## InNbO$_3$, isolated sheet
r2SCAN+rVV10 results
IP: 5.91 eV

## Cd$_2$OSe (100) [Pnma, orthorhombic], 12.0 Å thick film
HSE03 results
IP: 5.27 eV

## FrTlCl$_3$ (110) [Fm$\bar{3}$m, cubic], 7.8 Å thick film
r2SCAN results
IP: 6.75 eV

## In2ZrSe3 [P21/m], sheet, 1 layer
sX-LDA results
IP: 4.51 eV

## HfPtS$_3$Se, point defect P$_{Se}$ in a sheet, dopant: P, 25%
r2SCAN results
remark: doubtful
IP: 6.45 eV

## ZrPt2Se5Te [Cm], sheet, 3 layers
LDA results
remark: doubtful
IP: 5.09 eV

## Ge2Si [P2/m], (100) surface, 10.3 Å film, hydrogen-capped
r2SCAN results
IP: 4.78 eV

## LaBiO$_3$ (0001) [R$\bar{3}$, rhombohedral], 9.9 Å thick film
vdW-DF-cx results
IP: 1.72 eV

## TiMo$_4$S$_8$Se$_2$, isolated sheet
HSE06 results
remark: doubtful
IP: 6.02 eV

## YMoN3 [Ama2], (100) surface, 5.6 Å film
r2SCAN+SOC results
IP: 4.40 eV

## SrAgBi (010) [Pnma, orthorhombic], 9.9 Å thick film
HSE06 results
IP: 3.55 eV

## YAlCO (11$\bar{2}$0) [P6$_3$mc, hexagonal], 6.9 Å thick film
N12-SX results
IP: 3.70 eV

## SnPS$_3$, isolated sheet
SCAN results
IP: 5.90 eV

## K$_2$HgTe$_2$ (010) [C2/m, monoclinic], 14.1 Å thick film
HISS results
IP: 5.41 eV

## Mg$_2$HgZnTe$_4$ (11$\bar{2}$0) [P3m1, trigonal], 4.5 Å thick film
HSE06 results
IP: 6.18 eV

## Ta2RuNiSi2 [R3m], (11-20) surface, 10.2 Å film
HSE06 results
IP: 4.37 eV

## La$_2$GaN$_3$ (001) [C2/c, monoclinic], 17.8 Å thick film
LDA results
IP: 4.24 eV

## ZrSn$_2$S$_5$Se [Cm, monoclinic], isolated sheet, 2 ML
HSE06+D3 results
IP: 6.74 eV

## CsAlH2 [Cmcm], (100) surface, 8.9 Å film
PBEsol results
IP: 2.43 eV

## ZrTeS$_4$ [P2/m, monoclinic], isolated sheet, 2 ML
r2SCAN+rVV10 results
IP: 6.17 eV

## Ca$_2$MnI$_6$, point defect Mn$_{Ca}^{×}$ in a sheet, 36-atom host supercell
LDA results
IP: 6.00 eV

## YHBrI, isolated sheet
vdW-DF2 results
remark: doubtful
IP: 6.41 eV

## IrAsTe [P213], (001) surface, 6.2 Å film
mBEEF results
IP: 5.23 eV

## Hg5SeTe4 [I-4], (100) surface, 20.3 Å film
HSE12s results
IP: 5.48 eV

## Li$_2$CaI$_4$ (110) [C2/m, monoclinic], 13.0 Å thick film
r2SCAN results
IP: 6.76 eV

## Pb$_2$CdSTe$_2$ (10$\bar{1}$0) [P$\bar{3}$m1, trigonal], 11.3 Å thick film
r2SCAN results
IP: 4.69 eV

## FrNa$_2$SbS$_4$ (100) [I$\bar{4}$2m, tetragonal], 3.7 Å thick film
HISS results
IP: 6.69 eV

## ScIn2GaN4 [Cm], (010) surface, 6.4 Å film
HISS results
IP: 5.19 eV

## Cs$_2$SnCl$_3$Br (100) [I4mm, tetragonal], 8.2 Å thick film
PBEsol results
IP: 4.59 eV

## RbK5P2 [P3m1], (11-20) surface, 5.7 Å film
HSE06 results
IP: 2.04 eV

## Ra$_2$TlTaO$_6$ (110) [Fm$\bar{3}$m, cubic], 12.0 Å thick film
PBEsol results
IP: 5.59 eV

## GaI2 [C2], (100) surface, 8.2 Å film
HSE12s results
IP: 6.91 eV